DFT results

Sn5Se6 (R-3m), +1% biaxial strain in the (0001) plane
functional: r2SCAN+rVV10
volume: 26.8 Å³/atom